DFT results

the Bethe-Salpeter equation (on r²SCAN's bands) predicts that hexagonal Na3HTe (space group #194) has a BSE binding energy of the lowest singlet exciton of 0.369 eV, an energy of the first bright exciton relative to the lowest singlet exciton of 0.000 meV, a first bright exciton's total oscillator strength of 4.09 per nm³, an oscillator strength of the first bright exciton along its strongest polarization direction of 12.3 per nm³ and an exciton singlet–triplet splitting of 183.0 meV.

the Bethe-Salpeter equation (on r²SCAN's bands) predicts that orthorhombic NH4NO2 (space group #44) has a BSE binding energy of the lowest singlet exciton of 4.600 eV, an energy of the first bright exciton relative to the lowest singlet exciton of 3238 meV, a first bright exciton's total oscillator strength of 0.14 per nm³, an oscillator strength of the first bright exciton along its strongest polarization direction of 0.4 per nm³ and a S1–T1 exciton energy gap of 1112.4 meV.

the Bethe-Salpeter equation (on r²SCAN's bands) gives triclinic MoO3·H2O a BSE binding energy of the lowest singlet exciton of 1.964 eV, an energy of the first bright exciton relative to the lowest singlet exciton of 963 meV, an offset above S1 of the lowest singlet exciton that is not optically dark of 112 meV and an exciton singlet–triplet splitting of 266.0 meV.

the Bethe-Salpeter equation (on r²SCAN's bands) gives monoclinic SnBO2F (space group #5) a BSE binding energy of the lowest singlet exciton of 0.924 eV, an energy of the first bright exciton relative to the lowest singlet exciton of 361 meV, a first bright exciton's total oscillator strength of 0.68 per nm³, an oscillator strength of the first bright exciton along its strongest polarization direction of 2.0 per nm³ and an exciton singlet–triplet splitting of 587.2 meV.

the Bethe-Salpeter equation (on r²SCAN's bands) predicts that trigonal CdBrCl (space group #156) has a BSE binding energy of the lowest singlet exciton of 0.424 eV, an energy of the first bright exciton relative to the lowest singlet exciton of 0.000 meV, a first bright exciton's total oscillator strength of 1.26 per nm³ and an exciton singlet–triplet splitting of 86.3 meV.

the Bethe-Salpeter equation (on r²SCAN's bands) gives monoclinic BSeBr (space group #9) a BSE binding energy of the lowest singlet exciton of 0.747 eV, an energy of the first bright exciton relative to the lowest singlet exciton of 0.000 meV, a first bright exciton's total oscillator strength of 2.75 per nm³, an oscillator strength of the first bright exciton along its strongest polarization direction of 8.2 per nm³ and an exciton singlet–triplet splitting of 179.9 meV.

the Bethe-Salpeter equation (on r²SCAN's bands) gives Sr2VN3 (space group C2/c) a BSE binding energy of the lowest singlet exciton of 0.307 eV, an energy of the first bright exciton relative to the lowest singlet exciton of 16 meV, an offset above S1 of the lowest singlet exciton that is not optically dark of 16 meV, a first bright exciton's total oscillator strength of 1.19 per nm³ and an oscillator strength of the first bright exciton along its strongest polarization direction of 3.6 per nm³.

the Bethe-Salpeter equation (on r²SCAN's bands) predicts that rhombohedral KPS3 (space group #161) has a BSE binding energy of the lowest singlet exciton of 1.217 eV, an offset above S1 of the lowest singlet exciton that is not optically dark of 1025 meV and an exciton singlet–triplet splitting of 239.2 meV.

the Bethe-Salpeter equation (on r²SCAN's bands) gives cubic double perovskite Rb2NaBiF6 a BSE binding energy of the lowest singlet exciton of 2.115 eV, an energy of the first bright exciton relative to the lowest singlet exciton of 0.000 meV, a first bright exciton's total oscillator strength of 4.51 per nm³ and an exciton singlet–triplet splitting of 1108.7 meV.

the Bethe-Salpeter equation (on r²SCAN's bands) gives triclinic Li7(CN2)3(N3) (space group #2) a BSE binding energy of the lowest singlet exciton of 2.839 eV, an energy of the first bright exciton relative to the lowest singlet exciton of 1872 meV, a first bright exciton's total oscillator strength of 0.14 per nm³, an oscillator strength of the first bright exciton along its strongest polarization direction of 0.4 per nm³ and an exciton singlet–triplet splitting of 975.4 meV.

the Bethe-Salpeter equation (on r²SCAN's bands) predicts that monoclinic Sc2OSI2 (space group #11) has a BSE binding energy of the lowest singlet exciton of 0.398 eV, an energy of the first bright exciton relative to the lowest singlet exciton of 120 meV and an exciton singlet–triplet splitting of 38.7 meV.

the Bethe-Salpeter equation (on r²SCAN's bands) gives Na2Sb2B2O7 (space group P-3m1) (gap: G0W0) a BSE binding energy of the lowest singlet exciton of 0.675 eV, an energy of the first bright exciton relative to the lowest singlet exciton of 21 meV, a first bright exciton's total oscillator strength of 0.50 per nm³, an oscillator strength of the first bright exciton along its strongest polarization direction of 0.7 per nm³ and an exciton singlet–triplet splitting of 384.4 meV.

the Bethe-Salpeter equation (on r²SCAN's bands) gives monoclinic CuNbOF4 (space group #5) a BSE binding energy of the lowest singlet exciton of 0.818 eV, an energy of the first bright exciton relative to the lowest singlet exciton of 0.000 meV, an offset above S1 of the lowest singlet exciton that is not optically dark of 0.000 meV, a first bright exciton's total oscillator strength of 0.53 per nm³, an oscillator strength of the first bright exciton along its strongest polarization direction of 1.6 per nm³ and an exciton singlet–triplet splitting of 72.8 meV.

the Bethe-Salpeter equation (on r²SCAN's bands) predicts that cubic Cs2CaGeBr6 (space group #225) has a BSE binding energy of the lowest singlet exciton of 0.478 eV, an energy of the first bright exciton relative to the lowest singlet exciton of 0.000 meV and an exciton singlet–triplet splitting of 859.2 meV.

the Bethe-Salpeter equation (on r²SCAN's bands) gives hexagonal CsSb4O6Cl (space group #191) a BSE binding energy of the lowest singlet exciton of 0.762 eV, an energy of the first bright exciton relative to the lowest singlet exciton of 173 meV, an offset above S1 of the lowest singlet exciton that is not optically dark of 173 meV, a first bright exciton's total oscillator strength of 5.04 per nm³, an oscillator strength of the first bright exciton along its strongest polarization direction of 7.6 per nm³ and an exciton singlet–triplet splitting of 618.3 meV.

the Bethe-Salpeter equation (on r²SCAN's bands) predicts that matlockite-type BaIF has a BSE binding energy of the lowest singlet exciton of 0.456 eV and an exciton singlet–triplet splitting of 90.4 meV.

the Bethe-Salpeter equation (on r²SCAN's bands) gives vacancy-ordered double perovskite Tl2ZrCl6 (space group Fm-3m) a BSE binding energy of the lowest singlet exciton of 1.223 eV, an energy of the first bright exciton relative to the lowest singlet exciton of 300 meV, a first bright exciton's total oscillator strength of 1.90 per nm³, an oscillator strength of the first bright exciton along its strongest polarization direction of 1.9 per nm³ and an exciton singlet–triplet splitting of 190.0 meV.

the Bethe-Salpeter equation (on r²SCAN's bands) predicts that cubic Li6NHBr2 (space group #225) has a BSE binding energy of the lowest singlet exciton of 0.704 eV.

the Bethe-Salpeter equation (on r²SCAN's bands) gives orthorhombic Li2VO2N (space group #36) a BSE binding energy of the lowest singlet exciton of 1.044 eV, an energy of the first bright exciton relative to the lowest singlet exciton of 15 meV, a first bright exciton's total oscillator strength of 3.58 per nm³ and an exciton singlet–triplet splitting of 83.9 meV.

the Bethe-Salpeter equation (on r²SCAN's bands) predicts that orthorhombic Sb2O3 (space group #36) has a BSE binding energy of the lowest singlet exciton of 0.313 eV, an energy of the first bright exciton relative to the lowest singlet exciton of 0.000 meV, a first bright exciton's total oscillator strength of 0.75 per nm³, an oscillator strength of the first bright exciton along its strongest polarization direction of 2.2 per nm³ and an exciton singlet–triplet splitting of 322.4 meV.

the Bethe-Salpeter equation (on r²SCAN's bands) gives orthorhombic Na2TiSe2S (space group #44) a BSE binding energy of the lowest singlet exciton of 0.523 eV, an energy of the first bright exciton relative to the lowest singlet exciton of 0.000 meV, an offset above S1 of the lowest singlet exciton that is not optically dark of 0.000 meV, a first bright exciton's total oscillator strength of 1.64 per nm³, an oscillator strength of the first bright exciton along its strongest polarization direction of 4.9 per nm³ and an exciton singlet–triplet splitting of 72.5 meV.

the Bethe-Salpeter equation (on r²SCAN's bands) gives trigonal Cs3Ta3O6(BO3)2 (space group #157) a BSE binding energy of the lowest singlet exciton of 0.402 eV, an offset above S1 of the lowest singlet exciton that is not optically dark of 0.000 meV and an exciton singlet–triplet splitting of 7.4 meV.

the Bethe-Salpeter equation (on r²SCAN's bands) predicts that orthorhombic NbO2F (space group #28) has a BSE binding energy of the lowest singlet exciton of 0.570 eV, an energy of the first bright exciton relative to the lowest singlet exciton of 345 meV, a first bright exciton's total oscillator strength of 2.23 per nm³, an oscillator strength of the first bright exciton along its strongest polarization direction of 6.7 per nm³ and an exciton singlet–triplet splitting of 6.6 meV.

the Bethe-Salpeter equation (on r²SCAN's bands) predicts that triclinic Li2B4O7 (space group #2) (gap: G0W0) has a BSE binding energy of the lowest singlet exciton of 1.749 eV, an energy of the first bright exciton relative to the lowest singlet exciton of 405 meV, an offset above S1 of the lowest singlet exciton that is not optically dark of 9 meV, a first bright exciton's total oscillator strength of 0.15 per nm³, an oscillator strength of the first bright exciton along its strongest polarization direction of 0.5 per nm³ and an exciton singlet–triplet splitting of 278.0 meV.

the Bethe-Salpeter equation (on r²SCAN's bands) gives orthorhombic CsCuO (cesium copper oxide) (space group #63) a BSE binding energy of the lowest singlet exciton of 0.506 eV, an energy of the first bright exciton relative to the lowest singlet exciton of 0.000 meV, an offset above S1 of the lowest singlet exciton that is not optically dark of 0.000 meV, a first bright exciton's total oscillator strength of 1.42 per nm³, an oscillator strength of the first bright exciton along its strongest polarization direction of 4.3 per nm³ and an exciton singlet–triplet splitting of 45.0 meV.

the Bethe-Salpeter equation (on r²SCAN's bands) gives PaON (space group P4/nmm) a BSE binding energy of the lowest singlet exciton of 0.184 eV, an energy of the first bright exciton relative to the lowest singlet exciton of 20 meV, a first bright exciton's total oscillator strength of 0.13 per nm³, an oscillator strength of the first bright exciton along its strongest polarization direction of 0.2 per nm³ and an exciton singlet–triplet splitting of 54.5 meV.

the Bethe-Salpeter equation (on r²SCAN's bands) gives GaNH2 (space group P3m1) a BSE binding energy of the lowest singlet exciton of 0.312 eV, an energy of the first bright exciton relative to the lowest singlet exciton of 0.000 meV and a first bright exciton's total oscillator strength of 1.86 per nm³.

the Bethe-Salpeter equation (on r²SCAN's bands) gives hexagonal CsLaO2 (cesium lanthanum oxide) (space group #194) a BSE binding energy of the lowest singlet exciton of 0.427 eV, an energy of the first bright exciton relative to the lowest singlet exciton of 7 meV and an exciton singlet–triplet splitting of 35.3 meV.

the Bethe-Salpeter equation (on r²SCAN's bands) predicts that tetragonal RbScH4 (rubidium scandium hydride) (space group #123) has a BSE binding energy of the lowest singlet exciton of 0.678 eV, an energy of the first bright exciton relative to the lowest singlet exciton of 302 meV, a first bright exciton's total oscillator strength of 1.17 per nm³, an oscillator strength of the first bright exciton along its strongest polarization direction of 1.8 per nm³ and an exciton singlet–triplet splitting of 16.2 meV.

the Bethe-Salpeter equation (on r²SCAN's bands) gives CeHg3Se2F6 (space group P321) a BSE binding energy of the lowest singlet exciton of 0.309 eV and an exciton singlet–triplet splitting of 1.0 meV.

the Bethe-Salpeter equation (on r²SCAN's bands) predicts that beta-K2SO4 (gap: G0W0) has a BSE binding energy of the lowest singlet exciton of 1.335 eV, an offset above S1 of the lowest singlet exciton that is not optically dark of 79 meV and an exciton singlet–triplet splitting of 214.1 meV.

the Bethe-Salpeter equation (on r²SCAN's bands) predicts that rhombohedral SbPI6 (space group #146) (gap: HSE06) has a BSE binding energy of the lowest singlet exciton of 0.382 eV, an energy of the first bright exciton relative to the lowest singlet exciton of 28 meV, an offset above S1 of the lowest singlet exciton that is not optically dark of 0.000 meV, a first bright exciton's total oscillator strength of 0.89 per nm³, an oscillator strength of the first bright exciton along its strongest polarization direction of 1.3 per nm³ and an exciton singlet–triplet splitting of 402.1 meV.